Calculated properties

- hexagonal MoMgN2 (space group P63/mmc), +1.5% (0001) biaxial strain: LDA electron effective mass 0.57 m_0